When Pd6FeSb (space group P4/mmm) is calculated with r2SCAN, the resistivity times mean free path along worst axis is 38.5 ×10⁻¹⁶ Ω m².
We ran r2SCAN on BiTiSb (space group Fmmm) and found that its resistivity times mean free path along worst axis is 56.8 ×10⁻¹⁶ Ω m².